Computed values

When Sr₂ZnGe₂O₇ (space group P4̄2₁m) is calculated with r2SCAN meta-GGA, the crystallographic density Dx is 4.67 g/cc, the ΔE vs. competing phases is -19 meV per atom and the atomisation energy per atom is 5.12 eV/atom. We ran PBEsol on Si: the Si(001) surface with 1 C, 1 O and 2 H added, structure 91ff14 and found that its total energy change from the initial state is -0.08 eV. When the Sc-Cu-Ga compound ScCuGa₃ (space group I4mm) is calculated with r2SCAN meta-GGA, the formation energy from the elements is -0.39 eV/atom. When Lu2SiI2 (space group R-3m) is calculated with r²SCAN+rVV10, the net magnetic moment μ is 0.00 μB per atom.